Calculated properties

| formula | symmetry | method | static k value |
|---|---|---|---|
| In1 Li1 Pt1 Ti1 | F-43m | r2SCAN | 29.5 |
| Li1 N1 Sr1 | P4_2/mmc | r2SCAN | 12.5 |
| Ra2 Se4 Zr1 | I4/mmm | r²SCAN+rVV10 | 38.2 |
| Be1 Li1 P1 | P4/nmm | r2SCAN | 14.6 |
| Hg1 O6 Sr1 Ti2 | Pmc2_1 | r2SCAN | 59.9 |
| Cl4 Pb1 Sr1 | Pmn2_1 | r²SCAN+rVV10 | 18.4 |
| thortveitite-type Cd2V2O7 | - | r2SCAN | 12.0 |
| laurite (RuS2) | - | r2SCAN | 17.6 |
| SrRe2O8 | P4/nnc | r2SCAN | 4.5 |
| alpha-Cs2MoO4 | - | r2SCAN | 7.3 |
| F1 I2 O5 Rb1 | Pc | r²SCAN+rVV10 | 8.2 |
| Ca1 Ge1 Li2 O4 | Pmn2_1 | r2SCAN | 9.2 |
| Cl1 F1 H1 Rb1 | Pmn2_1 | r2SCAN | 5.3 |
| Ge2 O7 Sc2 | I-42d | r2SCAN | 27.9 |
| schiavinatoite (NbBO4) | - | r²SCAN+rVV10 | 16.5 |
| Ba1 O6 Si1 Te1 | P312 | r2SCAN | 9.4 |